Computed values

outward N diffusion at TiSi(210) (Si/Ti termination), axes b < c < a, 1.0 N atoms/nm², from its most stable site up to 2.15 Å deep to that on the surface; r2SCAN+rVV10 + harmonic transition-state theory on rescaled rev-vdW-DF2 geometries and vibrations (remark: not checked against measurements; a lower route may have been missed); log₁₀ rate constant (s⁻¹) at 200 °C: 4.9; log₁₀ rate constant (s⁻¹) at 300 °C: 6.4; log₁₀ rate constant (s⁻¹) at 400 °C: 7.4